First-principles data

* ZnBe3Se4 (space group P-43m), carriers: holes: PBEsol, with HSE06's band energies hole mobility from full matrix elements, along the best axis 120 cm²/(V s), weighted hole mobility, the mobility times the density-of-states mass to the power 3/2 130 cm²/(V s), momentum relaxation time of holes 45 fs, size of the Seebeck coefficient with 10¹⁸ holes per cm³, by that model 450 μV/K, acoustic phonons' share of the holes' resistance, to the nearest 5% 15 %, holes' density-of-states mass on HSE06's bands 1.06 mₑ
* ordered In0.25Ga0.75Se (space group P3m1), carriers: holes: PBEsol, with HSE06's band energies hole mobility from full matrix elements, along the best axis 230 cm²/(V s), hole mobility in the basal plane, where the crystal is tetragonal, trigonal or hexagonal 34 cm²/(V s), hole mobility along c, where the crystal is tetragonal, trigonal or hexagonal 230 cm²/(V s), weighted hole mobility, the mobility times the density-of-states mass to the power 3/2 61 cm²/(V s), momentum relaxation time of holes 24 fs, size of the Seebeck coefficient with 10¹⁸ holes per cm³, by that model 410 μV/K